First-principles data

a free-standing (101) film of 8 cation layers cut from polar orthorhombic (Pca21) ZrO2, polar axis c, at -3% biaxial strain, bare, faces named by its polarization as cut; r2SCAN+rVV10 (remark: not checked against measurements; the film left that phase as it relaxed, and what it became depends on the search); mean bond length in cation layer 7 (counted from the polarization's positive face) 2.112 Å; mean bond length in cation layer 8 (counted from the polarization's positive face) 2.093 Å
polar o-phase (Pca21) HfO2 (011) film with 8 layers of metal ions and vacuum on both sides, top and bottom surfaces each with 1 NH replacing oxygen per 37 Å² cell, polar direction c; r2SCAN+rVV10 (remark: not checked against measurements; it may have no barrier to the lower form; only metastable); mean bond length in cation layer 7 (counted from the polarization's positive face) 2.138 Å; mean bond length in cation layer 8 (counted from the polarization's positive face) 2.085 Å
polar o-phase (Pca21) Hf0.5Zr0.5O2 (101) film with 8 layers of metal ions and vacuum on both sides, 2 H2O adsorbed per side and 1 H⁺ moved to the negative side from the positive side for every 37 Å², alternately stacked Hf and Zr planes, polar direction parallel to c; r2SCAN+rVV10 (remark: not checked against measurements); mean bond length in cation layer 7 (counted from the polarization's positive face) 2.142 Å; mean bond length in cation layer 8 (counted from the polarization's positive face) 2.124 Å